Simulation summary

Task: estimate the TM result for the neutral nickel vacancy (V_Ni) (next to 8 Al) in IrPt₂Ni₃Al₆ (P4mm, tetragonal) (supercell of 48 atoms).
Answer: mean density of states in a window of roughly ±0.4 eV centred on E_F 0.373 states/eV per atom

Q: What does DFT-HSE06 give for neutral antisite aluminum on the zirconium sublattice (Al_Zr) (site 5 of 5) in Zr₁₂AgAl₃ (P4/mmm, tetragonal) (supercell of 32 atoms)?
A: The mean density of states in a window of roughly ±0.4 eV centred on E_F is 0.760 states/eV per atom.

Task: estimate the DFT-r2SCAN result for chromium at the aluminum position (Cr_Al) in B2 RuAl (Pm3̄m, cubic) (site fraction 1/16).
Answer: mean density of states in a window of roughly ±0.4 eV centred on E_F 0.697 states/eV per atom

Q: What does BEEF-vdW give for zirconium at the hafnium position (Zr_Hf) (next to 10 Hf and 2 In) in Hf₅In (P6̄2m, hexagonal) (site fraction 1/30)?
A: The mean density of states in a window of roughly ±0.4 eV centred on E_F is 0.839 states/eV per atom.